Computed values

HSE06 with spin–orbit coupling gives holes in β-SnF2 (P212121) a Seebeck coefficient at 300 K (doping 1e+18 per cm³) of 526 μV/K, a Seebeck coefficient at 300 K (doping 1e+19 per cm³) of 330 μV/K, a Seebeck coefficient at 300 K (doping 1e+20 per cm³) of 149 μV/K and a Seebeck coefficient at 300 K (doping 1e+21 per cm³) of 43 μV/K.
r2SCAN+U predicts that calcium manganese iron fluoride (CaMnFeF6) (P4_2nm, #102) has a rms displacement along one axis at 298 K (Ca) of 0.101 Å, a rms displacement along one axis at 298 K (Mn) of 0.095 Å, a rms displacement along one axis at 298 K (Fe) of 0.090 Å and a rms displacement along one axis at 298 K (F) of 0.129 Å.